Calculated properties

Crystal	Symmetry	Method	Result
monoclinic K2CuFeCl6	#4	r2SCAN+rVV10	volume 22.8 Å3/atom
Cs2HgPt2Se4	Fmmm	HSEsol	theoretical energy band gap 1.14 eV